Computed values

Within r²SCAN+rVV10, a regular Si-Si bond near the interface of SiO2 on Si0.5Ge0.5(001) strained to Si (1.6 Å into the Si0.5Ge0.5 from interface 1, total charge 0, reaction: Si-Si + HF → Si-F + H-Si) (remark: one path at one site in one model; not checked against measurements) is found to have a forward barrier of 1.88 eV.
Within r2SCAN meta-GGA, a Si dangling bond (backed by two Si and one O) near the interface of SiO2 on Si(001) (model 3) (0.7 Å into the Si from interface 2, total charge 0, reaction: Si• + H2O → Si-OH + H) (remark: one path at one site in one model; the released atom ends up bonded, not free; an end point may not be fully relaxed; not checked against measurements) is found to have a forward barrier of 0.06 eV, a reverse barrier of 1.04 eV and a reaction energy (final less initial state) of -0.98 eV.
Within r²SCAN+rVV10, DB_Si (Ge2O back-bond configuration) near the Si0.75Ge0.25(001)/SiO2/HfO2 interface (Si0.75Ge0.25 at the in-plane lattice constant of Si) (0.4 Å into the Si0.75Ge0.25 from interface 4, the lower (001) face of Si0.75Ge0.25 against SiO2, total charge 0, reaction: among the atoms of Si-Cl + H2O, a step that breaks Si-Cl and forms Si-O, Hf-Cl and Cl-H) (remark: one path at one site in one model; a more direct path may be much lower; the reactants have a lower arrangement; not checked against measurements) is found to have a forward barrier of 0.31 eV.
regular network Ga-O bond near the interface of a-InGaZnO4 with an a-Al2O3 overlayer (2.3 Å into the amorphous InGaZnO4 from interface 1, total charge 0, reaction: among the atoms of Ga-O + H2, a step that breaks Ga-O, In-O, In-O, In-O, Zn-O, Zn-O, Zn-O, O-Al and H-H and forms In-O, In-O, Zn-O, Zn-H, Zn-O, O-H and O-Al) was studied in HISS (remark: one path at one site in one model; a more direct path may be much lower; may include a change elsewhere in the stack; not checked against measurements), where its forward barrier equals 1.04 eV and its reverse barrier equals 0.65 eV.